Computed values

## trigonal Zr6RuBi2 in P31m, No. 157, Hf dopant on a Zr site (Hf_Zr) (14-fold site), on 1 of 18 sublattice sites
OFR2 results
density of states within about 0.4 eV of the Fermi level: 0.908 states/eV per atom

## NbCuSn in Pnma
DFT-PBEsol results
density of states within about 0.4 eV of the Fermi level: 0.337 states/eV per atom

## rhombohedral Si6C in R3m, No. 160, Ge dopant on a C site (Ge_C) (site 1 of 2), on 1 of 8 sublattice sites
HISS results
density of states within about 0.4 eV of the Fermi level: 0.028 states/eV per atom

## triclinic La4BiAs2Te in P-1, No. 2
DFT-PBEsol results
density of states within about 0.4 eV of the Fermi level: 0.326 states/eV per atom

## D0c Pt3Al, Mo dopant on an Al site (Mo_Al), on 1 of 8 sublattice sites
r2SCAN+D3(BJ)-ATM results
density of states within about 0.4 eV of the Fermi level: 0.495 states/eV per atom

## trigonal Sr9In3O2 in P-3m1, No. 164, Ca dopant on a Sr site (Ca_Sr) (12-fold site), on 1 of 18 sublattice sites
OFR2 results
density of states within about 0.4 eV of the Fermi level: 0.755 states/eV per atom

## triclinic Ba3Sr3Ca8 in P-1, No. 2, neutral Ba antisite on the Ca site (Ba_Ca) (next to 4 Ba, 6 Ca and 2 Sr), 28 atoms per supercell
DFT-HSE06 results
density of states within about 0.4 eV of the Fermi level: 1.046 states/eV per atom

## Pd7Cu3 in C2/m
r2SCAN+D3(BJ) results
density of states within about 0.4 eV of the Fermi level: 0.938 states/eV per atom

## rhombohedral ordered InTe0.5Se0.5 in R-3m, No. 166, P dopant on a Se site (P_Se), x_P = 25%
DFT-PBEsol results
remark: doubtful: the k-mesh, or the interpolation on it, may be too coarse
density of states within about 0.4 eV of the Fermi level: 0.349 states/eV per atom

## trigonal TiTa3V8 in P3m1, No. 156, neutral Ta monovacancy (v_Ta) (next to 1 Ta, 3 Ti and 12 V), 36 atoms per supercell
DFT-PBEsol results
density of states within about 0.4 eV of the Fermi level: 1.218 states/eV per atom

## L12 Ni3Ge, As dopant on a Ge site (As_Ge), x_As = 25%
DFT-r2SCAN results
remark: doubtful: the average over energy may be far from the value at the Fermi level itself, and can even change the other way
density of states within about 0.4 eV of the Fermi level: 0.614 states/eV per atom

## trigonal Sc3Au2CuZn3 in P31m, No. 157, neutral H in an interstitial position (H_i), 27 atoms per supercell
DFT-r2SCAN results
density of states within about 0.4 eV of the Fermi level: 0.579 states/eV per atom

## orthorhombic RuIrO4 in Cmmm, No. 65
DFT-r2SCAN results
density of states within about 0.4 eV of the Fermi level: 0.457 states/eV per atom

## Hf6VSb2 in P31m, neutral Hf vacancy (14-fold site), 27-atom cell
DFT-HSE06 results
density of states within about 0.4 eV of the Fermi level: 0.518 states/eV per atom

## triclinic Rh7In3 in P-1, No. 2, neutral Rh monovacancy (V_Rh) (site 4 of 4), 30 atoms per supercell
DFT-PBEsol results
density of states within about 0.4 eV of the Fermi level: 1.126 states/eV per atom

## Sr2Zn4AlGe3 in P-4m2, neutral Zn vacancy (site 3 of 3), 30-atom cell
DFT-PBEsol results
remark: doubtful
density of states within about 0.4 eV of the Fermi level: 0.271 states/eV per atom

## L21 NbRu2Al, Pd dopant on a Ru site (Pd_Ru), on 1 of 16 sublattice sites
DFT-r2SCAN results
density of states within about 0.4 eV of the Fermi level: 0.267 states/eV per atom

## hexagonal Mg14MnGa in P-6m2, No. 187, neutral Ga antisite on the Mg site (Ga_Mg) (next to 1 Ga, 10 Mg and 1 Mn), 48 atoms per supercell
DFT-PBEsol results
density of states within about 0.4 eV of the Fermi level: 0.455 states/eV per atom
spin polarisation near the Fermi level: -22.14 %
largest spin moment on one atom: 3.832 μB

## MoAl4 in Cm, Ga substituting for Al (site 6 of 7), 1 in 24
DFT-PBEsol results
density of states within about 0.4 eV of the Fermi level: 0.372 states/eV per atom

## triclinic PdCo2Sn4 in P-1, No. 2
DFT-HSE06 results
density of states within about 0.4 eV of the Fermi level: 0.406 states/eV per atom

## Ta4Ga2N in Pbam
HSE12s results
density of states within about 0.4 eV of the Fermi level: 0.304 states/eV per atom

## monoclinic Pd3AgHg3 in C2/m, No. 12
DFT-PBEsol results
density of states within about 0.4 eV of the Fermi level: 0.280 states/eV per atom

## rhombohedral Bi, substitutional Rh impurity (Rh_Bi), on 1 of 32 sublattice sites
HISS results
remark: doubtful
density of states within about 0.4 eV of the Fermi level: 0.172 states/eV per atom

## Mg2Sc3Ag in P4/mmm, Li substituting for Ag, 11.1% Li
rVV10 results
density of states within about 0.4 eV of the Fermi level: 1.142 states/eV per atom

## tetragonal Ti3Pd5 in P4/mmm, No. 123, Pb dopant on a Ti site (Pb_Ti) (next to 10 Pd and 4 Ti), on 1 of 12 sublattice sites
optB88-vdW results
density of states within about 0.4 eV of the Fermi level: 0.836 states/eV per atom

## tetragonal FeNi2W in P4/mmm, No. 123, Mn dopant on a Fe site (Mn_Fe), x_Mn = 25%
DFT (LDA) results
density of states within about 0.4 eV of the Fermi level: 0.827 states/eV per atom

## hexagonal TiCoSi in P-62m, No. 189
DFT-r2SCAN results
remark: doubtful: the average over energy may be far from the value at the Fermi level itself, and can even change the other way
density of states within about 0.4 eV of the Fermi level: 0.632 states/eV per atom

## tetragonal ordered WGe0.25Si1.75 in P4mm, No. 99, Al dopant on a Si site (Al_Si) (site 4 of 5), on 1 of 28 sublattice sites
DFT-HSE06 results
density of states within about 0.4 eV of the Fermi level: 0.118 states/eV per atom

## Si2GeSn in R-3m
DFT-HSE06 results
density of states within about 0.4 eV of the Fermi level: 0.018 states/eV per atom

## orthorhombic Ti2TaAl9 in Fmmm, No. 69
DFT-PBEsol results
density of states within about 0.4 eV of the Fermi level: 0.357 states/eV per atom

## Pd4Ag5 in C2/m
DFT-HSE06 results
density of states within about 0.4 eV of the Fermi level: 0.232 states/eV per atom

## trigonal HfZr4NbN6 in P3m1, No. 156, neutral Zr monovacancy (V_Zr) (site 3 of 4), 36 atoms per supercell
optB86b-vdW results
density of states within about 0.4 eV of the Fermi level: 0.297 states/eV per atom